{"compound": "hydroxylated (-111) surface of monoclinic HfO2 with 2.3 terminal and 2.3 bridging OH groups per nm²", "system": "surface Hf atom (bonded to 6 O, and to O of the adsorbate; 1.6 Å below the adsorbate-free surface's top heavy atom) beside the adsorbed product of the step O-SiMe2(NMe2)* + H2O → O-SiMe2(OH)* + HNMe2 (earlier: SiMe2(NMe2)2 binds at O-H and loses NMe2 as HNMe2), coverage 0.76 × 10¹⁴ cm⁻²", "method": "PBEsol ΔSCF on r²SCAN+rVV10 geometries", "remark": "its lab check passed, but had no case like this; its calibration, in a metal, may not carry over; the product may have lower forms; less sure for a transition metal in a compound", "Hf 4f7/2 XPS peak position on a binding-energy scale zeroed at the adsorbate-free surface's vacuum level and calibrated with one measured line [eV]": 21.20}